Calculated properties

* WTiCSi (No. 160): PBE+rVV10L (remark: doubtful: it includes the strain energy of another functional's geometry) formation enthalpy -0.37 eV per atom
* Sc2Fe4Al3B3 (Cmcm): DFT (PBE) formation enthalpy -0.40 eV per atom
* ordered Ta₀.₅Nb₀.₅S₁.₅Se₀.₅ (No. 156): PBE+D3(BJ) formation enthalpy -1.07 eV per atom
* Hf2Zr3C5 (R-3m): PET-OMat-S (machine-learned potential) formation enthalpy -0.95 eV per atom
* TaSbSe₅ (No. 63): MACE-MPA-0 (machine-learned potential) formation enthalpy 0.00 eV per atom
* ordered Al₀.₅Sc₀.₅N (No. 123): SevenNet-l3i5 (machine-learned potential) formation enthalpy -1.43 eV per atom
* GeSb₂Se₂Te₂ (No. 119): r2SCAN meta-GGA formation enthalpy -0.04 eV per atom
* Sr₂SnTiO₆ (No. 123): r2SCAN meta-GGA (remark: doubtful: it includes the strain energy of another functional's geometry) formation enthalpy -2.98 eV per atom